First-principles data

Within r²SCAN+rVV10, an adsorbed Au monomer on clean ZrO2(-111) (monoclinic phase) is found to have a closest O separation at the energetically most favourable adsorption site of 2.18 Å, an adsorption height at the most stable site, measured from the clean surface's topmost atom of 1.08 Å, a net Bader charge at the lowest-energy adsorption site of -0.11 e and an adatom spin moment magnitude (Hirshfeld) at the preferred adsorption site of 0.66 Bohr magnetons. Within r²SCAN+rVV10, a single In adatom on the bare anatase TiO2(101) surface is found to have a closest O separation at the energetically most favourable adsorption site of 2.33 Å, an adsorption height at the most stable site, measured from the clean surface's topmost atom of 1.33 Å, a net Bader charge at the lowest-energy adsorption site of 0.81 e and an adatom spin moment magnitude (Hirshfeld) at the preferred adsorption site of 0.00 Bohr magnetons.